Computed values

[GGA-PBEsol] SnWO₅ (I4mm) (remark: doubtful): mh* (harmonic average over directions) = 1.503 mₑ